| Crystal | Case | Theory | Remark | Result |
|---|---|---|---|---|
| non-crystalline InGaZnO4 carrying 6.9 OH per nm² of surface | Zn atom (bonded to 3 O of the surface) of the adsorbed product of the step O-H* + O-ZnEt* → (O)2Zn* + C2H6 (earlier: ZnEt2 binds at O-H and loses Et as C2H6), θ = 0.86 nm⁻² | r2SCAN ΔSCF on r2SCAN+rVV10 geometries | not checked against measurements; one small patch, and a learned potential made the glass; the surface is metastable, as it has a lower form; the product may have lower forms | chemical shift of the Zn 2p3/2 binding energy relative to Zn bonded to 2 C in gaseous ZnEt2 -1.16 eV; initial-state part of the Zn 2p3/2 shift (relative to Zn bonded to 2 C in gaseous ZnEt2) -0.48 eV; final-state (screening) part of the Zn 2p3/2 shift (relative to Zn bonded to 2 C in gaseous ZnEt2) -0.68 eV |
| hydroxylated wurtzite ZnO(0001), with 5.6 bridging OH per nm² | surface Zn atom (bonded to 4 O; 1.3 Å below the adsorbate-free surface's top heavy atom; one of 2 alike) beside intact adsorbed SiH2Cl2, coverage 0.92 per nm² | HSE06 ΔSCF on r2SCAN+rVV10 geometries | its lab check passed, but had no case like this; the slab has an unscreened polarization field; the slab's own field lowers the top's lines by roughly 0.2 eV against the substrate's; at best metastable, as a reacted form is lower; a bond of the surface opens | Zn 2p3/2 binding energy shift relative to the substrate peak 0.43 eV |